crystal, symmetry, system, theory, calculated band gap [eV]
orthorhombic potassium metaniobate, -, under 5 GPa pressure, RS-DDH, 3.57
InGaAl₃Sb₅, "R3m, rhombohedral", +3% isotropic strain within the (0001) plane, HSE06, 0.47
KNbS₃, "Pm3̄m, cubic", -, SCAN, 0.00
MgAl₂PbO₆, "R3, rhombohedral", -, DD-PBE0, 3.26